Computed values

## gallium nitride (GaN), defect pair of N-site P and a N vacancy, charge -1, atom: P with 4 Ga at 2.22 to 2.29 Å, part of the defect
HSE06 ΔSCF on r²SCAN geometries results
remark: such values missed their lab check, which had only other elements
P 2p core-level shift with respect to P_Ga in the +2 charge state: -6.52 eV

## α-quartz silica in P3_221, defect pair of O-site F and Si-site P, charge 0, atom: P with 3 O at 1.60 to 1.64 Å, part of the defect
HSE06 ΔSCF on r²SCAN geometries results
remark: such values missed their lab check, which had only other elements
P 2p core-level shift with respect to P_Si in the +1 charge state: -4.22 eV

## disilicon dinitride oxide (Si2N2O) in Cmc2_1, defect pair of O-site F and Si-site P, charge -2, atom: P with 2 N at 1.78 to 1.81 Å and 1 Si at 2.25 Å, part of the defect
PBEsol ΔSCF on r²SCAN geometries results
remark: such values missed their lab check, which had only other elements
P 2p core-level shift with respect to P_Si in the +1 charge state: -6.90 eV

## aluminum nitride (AlN), Al-site P, charge 0, atom: P with 3 N at 1.78 Å, part of the defect
HSE06 ΔSCF on r²SCAN geometries results
remark: such values missed their lab check, which had only other elements
P 2p core-level shift with respect to P_Al in the +2 charge state: -3.30 eV

## beta-silicon nitride, defect pair of Si-site P and the H interstitial, charge 0, atom: P with 3 N at 1.73 to 1.79 Å, part of the defect
HSE06 ΔSCF on r²SCAN geometries results
remark: such values missed their lab check, which had only other elements
P 2p core-level shift with respect to P_Si in the +1 charge state: -2.74 eV

## gallium phosphide (GaP), P-site Cl, charge +2, atom: P with 4 Ga at 2.31 to 2.39 Å, 3.9 Å from the defect
PBEsol ΔSCF on r²SCAN geometries results
remark: such values missed their lab check, which had only other elements
P 2p core-level shift relative to the perfect crystal: 0.63 eV

## zinc-blende InP in F-43m, C on P's site, charge -1, atom: P with 4 In at 2.55 to 2.61 Å, 4.1 Å from the defect
HSE06 ΔSCF on r²SCAN geometries results
remark: such values missed their lab check, which had only other elements; one k-point can split like atoms by about 0.3 eV
P 2p core-level shift relative to the perfect crystal: -0.30 eV